DFT results

When Zn on Ge's site in rutile GeO2 (P42/mnm) (in its lowest form at each charge) is calculated with HSEsol (remark: not checked against measurements), the (0/-) level relative to the valence band maximum is 0.24 eV, the d(ET − EV)/dp, 0/-1 level is -16 meV/GPa and the pressure coefficient of the (0/-1) transition level relative to the conduction band, as depth below the CBM is 67 meV/GPa.

We ran ωB97M-V//ωB97X-D3(BJ) on gaseous BCl2(NEt2) (name: dichloro(diethylamino)borane) and found that its vertical ionization energy is 9.31 eV.

We ran r2SCAN+rVV10 on a free-standing (001) film of 4 cation layers cut from antipolar orthorhombic (Pbca) ZrO2 (indexed on a 10.1 × 5.3 × 5.1 Å cell, bare) (remark: this method missed its lab check; it may have no barrier to the lower form; only metastable) and found that its Δd_1,2/d_bulk (cation layers counted from the surface, average of both surfaces) is -1.9 % and its Δd_2,3/d_bulk (cation layers counted from the surface, average of both surfaces) is 0.3 %.

We ran r2SCAN+rVV10//rev-vdW-DF2 on CHNH(ads) → HCN(ads) + H(ads) on Al-terminated γ-TiAl(110) (remark: not checked against measurements; the slab's lower magnetic state isn't used) and found that its reaction energy for separately adsorbed reactants and products is -0.82 eV.

When an N atom (in C4H12N2Ti; bonded to 2 C and Ti, and to Ru of the surface) of the adsorbed product of the step Ti(NMe2)3* → Ti(NMe2)2* + NMe2* (earlier: Ti(NMe2)4 dissociates at its bond to NMe2) on bare Ru(0001) (coverage 0.99 per nm²) is calculated with RPBE ΔSCF on r2SCAN+rVV10 geometries (remark: not checked against measurements; the product may have lower forms), the ΔEB(N 1s) vs. gas-phase Ti[N(CH3)2]4 (N bonded to 2 C and Ti) after adding Φ of the adsorbate-free surface to the Fermi-referenced EB is 0.47 eV.

We ran ωB97M-V//PBE0-D3(BJ) on the gas-phase reaction GaMe3 + H2S → GaMe2(SH) + CH4 (remark: not checked against measurements; the barrier from the reactants' complex may be much higher) and found that its Δ‡H (one step, 298 K, from separated reactants) is 52.2 kJ/mol, its Δ‡G (one step, 298 K, 1 bar, from separated reactants) is 97 kJ/mol, its Δ‡G (one step, 500 K, 1 bar, from separated reactants) is 126 kJ/mol and its Δ‡G (one step, 700 K, 1 bar, from separated reactants) is 155 kJ/mol.

When Ca/Nb co-substituted HfO2 (monoclinic, P21/c) with cation fractions of 3.12% and 6.25%, respectively (fully relaxed, single Hf29Nb2CaO64 SQS) is calculated with r²SCAN (remark: not checked against measurements), the average high-frequency dielectric constant ε∞ is 4.64.

We ran HSE06-D3(BJ)//r2SCAN+rVV10 on the reaction Ni* + Cl* + CH3OH(g) → Ni(OCH3)* + HCl(g) at a top Ni atom (originally bonded to 5 Cl) on NiCl2(10-14) slab (periodic surface cell, 1.44 nm² in area) (remark: not checked against measurements) and found that its reaction energy of the ligand's uptake is 0.45 eV.

When an O atom (neighbours Zn at 2.06 Å (which has 4 O), In at 2.09 Å (6 O), In at 2.22 Å (5 O), In at 2.29 Å (7 O); 3.32 Å from the defect) at an O vacancy (charge +1; the missing O was bonded to 1 In and 2 Zn; nearest metals In at 2.0 Å, Zn at 2.1 Å, Zn at 2.2 Å, In at 3.3 Å and Ga at 3.5 Å) in amorphous In-Ga-Zn oxide (In:Ga:Zn = 3:1:2) is calculated with r²SCAN (remark: not checked against measurements; a learned potential made the glass; this form is never the stable one in HSE06), the isotropic component of the ¹⁷O hyperfine tensor is -28.4 MHz, the principal ¹⁷O HFCC (smallest in magnitude) is -20.3 MHz, the principal ¹⁷O hyperfine coupling constant of intermediate magnitude is -20.5 MHz and the principal ¹⁷O HFCC (largest in magnitude) is -44.3 MHz.

We ran rev-vdW-DF2//r2SCAN+rVV10 on tetrakis(dimethylamido)hafnium adsorbed on a full inhibitor layer of pyridine (bound by pyridine → C5H4N* + ½ H2; 4.6 per nm²), less one molecule per cell, on bare Mo(110) slab (1.54 nm² of surface per supercell) (remark: not checked against measurements) and found that its non-dissociative adsorption energy (negative if bound) is -0.54 eV.

When graphene-supported Ir_5 cluster (most stable cluster geometry obtained, surface reaction not included) is calculated with r2SCAN+rVV10 (remark: this method missed its lab check), the cluster binding energy per atom vs. separated adatoms on the surface (positive = bound) is 2.77 eV, the energy cost of splitting off one atom as an isolated adatom is 3.73 eV, the E_f/atom, referenced to the bulk metal is 3.63 eV, the per-atom atomisation energy of the adsorbed cluster into gas-phase atoms, leaving the clean slab is 3.95 eV and the energy to split into supported clusters of 3 and 2 atoms is 4.13 eV.

We ran r2SCAN+rVV10 on one Kr atom on free-standing monolayer h-BN with a ten-atom hole (two fused rings) whose 8 rim atoms each carry one H (the relaxed defect's two sides differ, and one is called the upper, at the transition state for passing through) and found that its height above the sheet's mid-plane is 0.17 Å, its distance to the centre of the defect measured parallel to the sheet is 0.16 Å, its Bader charge on Kr is 0.00 e, its distance from the guest Kr to the nearest H atom in the sheet is 2.60 Å, its distance from the guest Kr to the nearest N atom in the sheet is 3.31 Å and its pore expansion (mean in-plane displacement of the nearest atoms away from the guest) is 0.10 Å.